Computed values

| Crystal | Symmetry | Case | Method | Remark | Result |
|---|---|---|---|---|---|
| MnSiO3 | R-3, rhombohedral | (0001)-plane biaxial strain: +0.8% | r2SCAN | - | lowest optical phonon frequency at Γ (imaginary shown as negative) 173.0 cm-1 |
| Ga2InAs3 | C2/m, monoclinic | - | r2SCAN | - | lowest optical phonon frequency at Γ (imaginary shown as negative) 44.35 cm-1; mean phonon thermal conductivity κph at a temperature of 300 K 15.17 W/(m K); average lattice thermal conductivity of the isotopically pure crystal at 300 K 15.27 W/(m K) |
| AlPdRuMn | F-43m, cubic | - | PBEsol | not the ground state | lowest optical phonon frequency at Γ (imaginary shown as negative) 188.1 cm-1 |
| La2Si | Cmcm, orthorhombic | - | PBEsol | - | lowest optical phonon frequency at Γ (imaginary shown as negative) 18.27 cm-1 |
| CrSi | P2_13, cubic | - | LDA | - | lowest optical phonon frequency at Γ (imaginary shown as negative) 181.7 cm-1 |
| ZnMn2Sc3 | P4/mmm, tetragonal | - | MACE-MPA-0 (machine-learned potential) | - | lowest optical phonon frequency at Γ (imaginary shown as negative) 90.75 cm-1 |
| AuAsO2 | P2_1/m, monoclinic | (001)-plane biaxial strain: +0.8% | PBEsol | - | lowest optical phonon frequency at Γ (imaginary shown as negative) 36.74 cm-1; ⟨ε∞⟩ 8.079; long-wavelength index of refraction (isotropic average) 2.842 |
| Pb2SeTe | P-6m2 | - | r2SCAN | - | lowest optical phonon frequency at Γ (imaginary shown as negative) 18.16 cm-1 |
| W5TaTi2 | C2/m, monoclinic | (001)-plane biaxial strain: +3% | PBEsol | - | lowest optical phonon frequency at Γ (imaginary shown as negative) 117.1 cm-1 |
| AuAgY2Ca2Te6 | Amm2, orthorhombic | (001)-plane biaxial strain: -1% | PBEsol | - | lowest optical phonon frequency at Γ (imaginary shown as negative) 21.83 cm-1 |
| In4GaN5 | I-4 | - | PET-MAD-S 1.6 (machine-learned potential) | - | lowest optical phonon frequency at Γ (imaginary shown as negative) 122.8 cm-1 |
| CuLaS2 | P3m1, trigonal | - | r2SCAN | - | lowest optical phonon frequency at Γ (imaginary shown as negative) 50.41 cm-1; ⟨ε∞⟩ 7.553; long-wavelength index of refraction (isotropic average) 2.748; Δn (ne − no) -0.014 |
| monoclinic NiP2 | - | - | PET-OMat-S (machine-learned potential) | - | lowest optical phonon frequency at Γ (imaginary shown as negative) 115.2 cm-1; mean phonon thermal conductivity κph at a temperature of 300 K 30.44 W/(m K); average lattice thermal conductivity of the isotopically pure crystal at 300 K 31.47 W/(m K) |
| Pd2ZrSr | P4/mmm, tetragonal | - | HSE06 | - | lowest optical phonon frequency at Γ (imaginary shown as negative) 59.42 cm-1 |
| Sn3S2Se2Te2 | P3m1, trigonal | - | rVV10 | - | lowest optical phonon frequency at Γ (imaginary shown as negative) 18.17 cm-1 |
| Cd3Mg3S2Se4 | P3m1 | - | PET-OMat-S (machine-learned potential) | - | lowest optical phonon frequency at Γ (imaginary shown as negative) 24.87 cm-1; mean phonon thermal conductivity κph at a temperature of 300 K 6.122 W/(m K); lattice contribution to the thermal conductivity normal to the c axis at 300 K 6.882 W/(m K); c-axis lattice thermal conductivity at 300 K 4.604 W/(m K); average lattice thermal conductivity of the isotopically pure crystal at 300 K 6.339 W/(m K) |
| Zr8Pt2AgAu | I4/mmm | -2.4% biaxial strain in the (100) plane | MACE-MPA-0 (machine-learned potential) | - | lowest optical phonon frequency at Γ (imaginary shown as negative) 28.53 cm-1 |
| Al2In3P2As3 | R3m, rhombohedral | - | PET-OMat-S+D3(BJ) (machine-learned potential) | - | lowest optical phonon frequency at Γ (imaginary shown as negative) 33.42 cm-1 |
| AlGa2BSb4 | P3m1, trigonal | - | PBEsol | - | lowest optical phonon frequency at Γ (imaginary shown as negative) 35.45 cm-1 |
| chalcopyrite AlCuSe2 | - | - | rVV10 | - | lowest optical phonon frequency at Γ (imaginary shown as negative) 58.25 cm-1; mean phonon thermal conductivity κph at a temperature of 300 K 4.447 W/(m K); lattice contribution to the thermal conductivity normal to the c axis at 300 K 4.307 W/(m K); c-axis lattice thermal conductivity at 300 K 4.728 W/(m K); average lattice thermal conductivity of the isotopically pure crystal at 300 K 4.481 W/(m K) |
| MgRbH2F | P4/mmm, tetragonal | under uniaxial strain of +0.75% in the [110] direction | PBEsol | - | lowest optical phonon frequency at Γ (imaginary shown as negative) 154.1 cm-1; ⟨ε∞⟩ 3.119; long-wavelength index of refraction (isotropic average) 1.766 |
| Cd4SSe3 | R3m | +2% biaxial strain in the (0001) plane | Stillinger-Weber (force field) | - | lowest optical phonon frequency at Γ (imaginary shown as negative) 51.38 cm-1 |
| Ti2NbAl3 | Cmmm | - | HSE06 | - | lowest optical phonon frequency at Γ (imaginary shown as negative) 218.0 cm-1 |
| In2BiSe | R-3m | on the lattice of In2BiTe | r2SCAN | - | lowest optical phonon frequency at Γ (imaginary shown as negative) 14.43 cm-1 |
| GaInLi2Se4 | I-4, tetragonal | at a pressure of 4.5 GPa | PBEsol | - | lowest optical phonon frequency at Γ (imaginary shown as negative) 48.64 cm-1; ⟨ε∞⟩ 6.230; long-wavelength index of refraction (isotropic average) 2.496; Δn (ne − no) 0.060 |
| Hg2Au3 | I4/mmm, tetragonal | - | PET-OMAD-S (machine-learned potential) | - | lowest optical phonon frequency at Γ (imaginary shown as negative) 29.35 cm-1 |
| NaSbSe2 | R-3m | - | PBEsol | - | lowest optical phonon frequency at Γ (imaginary shown as negative) 76.19 cm-1 |
| VZrC | P2_1/m, monoclinic | - | PBEsol | - | lowest optical phonon frequency at Γ (imaginary shown as negative) 159.8 cm-1 |
| SnO2 | Pbca, orthorhombic | +1.5% (001) biaxial strain, out-of-plane dimension fixed | HSE06 | - | lowest optical phonon frequency at Γ (imaginary shown as negative) 43.98 cm-1 |
| TaCoGe | P4/nmm | - | r2SCAN | - | lowest optical phonon frequency at Γ (imaginary shown as negative) 91.98 cm-1 |
| Zn6MgO7 | R3m, rhombohedral | - | r2SCAN | - | lowest optical phonon frequency at Γ (imaginary shown as negative) 43.26 cm-1; mean phonon thermal conductivity κph at a temperature of 300 K 32.31 W/(m K); lattice contribution to the thermal conductivity normal to the c axis at 300 K 35.03 W/(m K); average lattice thermal conductivity of the isotopically pure crystal at 300 K 35.19 W/(m K) |
| half-Heusler IrTiAs | - | - | HSE06 | - | lowest optical phonon frequency at Γ (imaginary shown as negative) 211.5 cm-1 |